DFT results

Within r²SCAN on HSE06 geometries, the Fe_Ga–V_N pair in wurtzite GaN (charge +1, spin 5/2, about Cs symmetry, nucleus: Ga with 4 N at 1.94 to 1.95 Å, 3.2 Å from the atom with the most spin) is found to have a ⁶⁹Ga quadrupole coupling constant of 3.96 MHz and an atomic spin population (Voronoi partitioning) of 0.015 electrons.
Interstitial C in beta-Ga2O3 in C2/m (charge +3, spin 1/2, about Cs symmetry, nucleus: Ga with 6 O at 1.92 to 2.10 Å, 4.59 Å from the atom with the most spin) was studied in PBEsol on HSE06 geometries (remark: this charge is never the stable one), where its ⁶⁹Ga quadrupole coupling constant equals 14.0 MHz and its atomic spin population (Voronoi partitioning) equals 0.003 electrons.
Within DD-PBE0 on HSE06 geometries, Co on Ga's site in InGaZnO4 in P2/m (Ga and Zn ordered in rows, charge +1, spin 3/2, about Cs symmetry, nucleus: Ga with 5 O at 1.86 to 2.14 Å, 3.32 Å from the atom with the most spin, mean of 2 alike) (remark: the ground state is unsure; the sign means little, as η is near 1) is found to have a ⁶⁹Ga quadrupole coupling constant of -10.3 MHz.